DD-PBE0 on HSE06 geometries gives the Zr_Hf-Ca_Hf associate in monoclinic HfO2 [P21/c] (charge -1, spin 1/2, about C1 symmetry, nucleus: Zr with 7 O at 1.95 to 2.30 Å, part of the defect, 3.83 Å from the atom with the most spin) (remark: this charge is never the stable one) a net spin on the atom (in its Voronoi cell) of 0.000 electrons. r²SCAN on HSE06 geometries gives the point defect Au_Si in 3C-SiC (3C polytype, charge +1, spin 1, about C1 symmetry, nucleus: C with 3 Si at 1.86 to 1.89 Å and 1 Au at 2.11 Å, 3.46 Å from the atom with the most spin) (remark: the ground state is unsure) a net spin on the atom (in its Voronoi cell) of 0.319 electrons. r²SCAN on HSE06 geometries predicts that the Pt_Si-In_Si associate in Si (charge 0, spin 1/2, about Cs symmetry, nucleus: Si with 4 Si at 2.34 to 2.36 Å, 6.13 Å from the atom with the most spin, mean of 2 alike) has a net spin on the atom (in its Voronoi cell) of 0.036 electrons. r²SCAN on HSE06 geometries gives the point defect In_Sn in tetragonal rutile SnO2 (charge 0, spin 1/2, about Cs symmetry, nucleus: Sn with 6 O at 2.04 to 2.08 Å, 4.89 Å from the atom with the most spin, mean of 2 alike) a net spin on the atom (in its Voronoi cell) of -0.001 electrons. PBEsol on HSE06 geometries predicts that S on O's site next to Sn on Si's site in alpha-quartz SiO2 [P3221] (charge -1, spin 1/2, about C1 symmetry, nucleus: Si with 4 O at 1.57 to 1.63 Å, 3.37 Å from the atom with the most spin) has a net spin on the atom (in its Voronoi cell) of 0.002 electrons. DD-PBE0 on HSE06 geometries gives the point defect Ag_Si in zinc-blende Si0.5Ge0.5 [F-43m] (an ordered alloy, charge 0, spin 1/2, about Cs symmetry, nucleus: Si with 4 Ge at 2.36 to 2.40 Å, 4.78 Å from the atom with the most spin) (remark: not the lowest state that a search found; not HSE06's ground state; may be spin-contaminated; sensitive to the k-mesh) a net spin on the atom (in its Voronoi cell) of -0.011 electrons. r²SCAN on HSE06 geometries gives the Zr_Al-C_Al associate in α-Al2O3 (charge -1, spin 1/2, about C1 symmetry, nucleus: O with 1 C at 1.28 Å and 3 Al at 1.90 to 2.23 Å, 1.28 Å from the atom with the most spin) (remark: this charge is never the stable one) a net spin on the atom (in its Voronoi cell) of 0.082 electrons. DD-PBE0 on HSE06 geometries gives W on Hf's site next to Y on Zr's site in HfZrO4 [Pc] (polar orthorhombic phase, Hf and Zr in alternate (001) planes, charge -1, spin 1, about C1 symmetry, nucleus: W with 7 O at 1.96 to 2.28 Å, part of the defect and with the most spin) a net spin on the atom (in its Voronoi cell) of 1.495 electrons. r²SCAN on HSE06 geometries gives the Hf_Zr-C_O associate in monoclinic ZrO2 [P21/c] (charge +3, spin 1/2, on the O site with 3 Zr at a mean 2.09 Å, about C1 symmetry, nucleus: C with 2 O at 1.38 to 1.39 Å, 2 Zr at 2.33 to 2.64 Å and 1 Hf at 2.46 Å, part of the defect and with the most spin) a net spin on the atom (in its Voronoi cell) of 0.518 electrons. r²SCAN on HSE06 geometries gives the Sr_La-Hf_La associate in hexagonal La2O3 (charge +1, spin 1/2, about C1 symmetry, nucleus: Hf with 5 O at 2.01 to 2.12 Å, part of the defect, 3.1 Å from the atom with the most spin) (remark: a lower, rearranged state exists) a net spin on the atom (in its Voronoi cell) of -0.010 electrons. PBEsol on HSE06 geometries predicts that Si on Ga's site next to a vacancy of As in zinc-blende GaAs [F-43m] (charge +1, spin 1/2, about Cs symmetry, nucleus: Ga with 4 As at 2.44 to 2.49 Å, 4.04 Å from the atom with the most spin, mean of 2 alike) (remark: this charge is never the stable one) has a net spin on the atom (in its Voronoi cell) of 0.027 electrons. PBEsol on HSE06 geometries gives the P_In-P_In associate in InP (charge -1, spin 1/2, about C1 symmetry, nucleus: In with 4 P at 2.54 to 2.66 Å, 4.39 Å from the atom with the most spin) (remark: this charge is never the stable one) a net spin on the atom (in its Voronoi cell) of 0.038 electrons.